DFT results

[LDA] LiAlSi [F-43m]: bulk elastic modulus = 69 GPa
[PBEsol] YGaAl2N4 [Pmm2], +3.6% uniaxial strain along [010], other dimensions held: strain-induced change in total energy = 13.44 meV atom⁻¹, stress along the uniaxial loading direction (positive for tension) = 9.446 GPa
[r2SCAN] Na2ScSbS4 [P2/m]: average electron effective mass = 0.91 m₀
[PBEsol] KNbS3 [R-3]: softest optical mode frequency at q = 0 (negative if unstable) = 72.54 cm^-1
[vdW-DF-C09] 2H-GaSb: atomic volume = 29 Å³ per atom
[r2SCAN] spinel CdAl2O4: ε(0) = 9
[BEEF-vdW] Ta2PtPd [Cmmm], +1% biaxial strain in the (001) plane (remark: without LO-TO splitting): maximum zone-center phonon frequency (no LO-TO splitting) = 185 cm^-1
[r2SCAN] CaMg2P2 [P-3m1], -1.2% uniaxial strain along [0001]: a = 4.237 angstrom, lattice parameter c = 6.868 angstrom, crystallographic density Dx = 2.342 g cm⁻³, average distance from each atom to its closest neighbor = 2.651 angstrom, minimum distance from Ca to its nearest neighbors = 3.002 angstrom, longest Ca bond length in the first coordination shell = 3.002 angstrom